Ti4Co5Ni [P4/mmm] by DFT (PBEsol) (remark: doubtful) → DOS within ~0.2 eV of E_F 1.145 states/eV per atom, largest local magnetic moment (spin contribution) 0.954 μB
CdHgSTe [No. 156], +2% (0001) biaxial strain, out-of-plane dimension fixed by PW91 → min. optical phonon freq. at Γ (imag. as negative) 25.03 cm-1
Li5PS4Cl2 [No. 38], +0.75% strain applied along the [010] axis by HSE06 hybrid DFT → theoretical electronic band gap 3.99 eV
Ti4Fe2B (titanium iron boride) [No. 227] by DFT (PBE) → magnetization M 0.17 μ_B/atom
1T-HfS2, -1% strain applied along the [1-100] axis by GLLB-SC (remark: doubtful) → m_e* 0.59 m0
Ta3Nb3C2N4 [Cm], +1% biaxial strain in the (001) plane by DFT (PBEsol) → a-axis lattice constant 12.21 Å, b-axis length 3.027 Å, c-axis lattice parameter 7.472 Å, mass per unit volume 11.64 g/cm^3, nearest-neighbor distance averaged over all atoms 2.186 Å, minimum distance from C to its nearest neighbors 2.172 Å
Li8HfO6 (lithium hafnium oxide) [No. 148] by PW91 → theoretical minimum vertical band gap 5.709 eV
galena (PbS) [Fm-3m], +1.2% uniaxial strain along [001] by PET-OMat-S (machine-learned potential) → min. optical phonon freq. at Γ (imag. as negative) -28.51 cm-1
InGaZnO4 [R3m], -3.6% uniaxial strain along [0001], other dimensions held by BLYP → energy difference ΔE with respect to the unstrained lattice 11.75 meV atom⁻¹, uniaxial stress (tension positive) -8.487 GPa
wurtzite GaAs [No. 186] by GFN1-xTB (tight binding) → stiffness matrix element C44 20.31 GPa
K2MnNiF7 (potassium manganese nickel fluoride) [No. 74] by PBE+U → volume 14.9 Å³/atom
CdZnW2O8 (cadmium zinc tungsten oxide) [No. 3] by DFT (PBE) → Debye temperature derived from elastic moduli 318.6 K
4H-ZnS, starting from P63mc structure 1 by DFT (PBEsol) (remark: doubtful: it includes the strain energy of another functional's geometry) → formation energy -0.81 eV atom⁻¹; vs experiment: ZnS (sphalerite, F-43m): formation enthalpy -204.1 kJ/mol
NiAs-type BaO [P63/mmc] by DFT (PBEsol) → volume 19.9 Å³/atom
Pb4SSeTe2 [P2/m] by DFT (PBE) → formation energy -0.47 eV atom⁻¹
LaMn2Ge2 (lanthanum manganese germanide) [No. 139] by DFT (PBEsol) → volume 17.5 Å³/atom